At the HSE06 on r2SCAN geometries level, an O atom (bonded to 3 In and 1 Zn; 3.36 Å from the defect) at an O vacancy (charge +2; the missing O was bonded to 2 In and 2 Zn; nearest metals Zn at 2.2 Å, In at 2.4 Å, In at 2.4 Å, Ga at 3.0 Å and Zn at 3.5 Å) in amorphous InGaZnO4 (remark: such values missed their lab check; a learned potential made the glass; includes a lasting rearrangement of the glass) shows a ¹⁷O NMR quadrupolar coupling parameter C_Q of 2.04 MHz.